DFT results

Ag2CdCl4 in C2/m was studied in PBEsol, where its conduction-band effective mass equals 0.30 m_0.
Within WC, tetragonal LiCuBi2O2S2 in P-4m2, #115 is found to have a conduction-band effective mass of 0.34 m_0.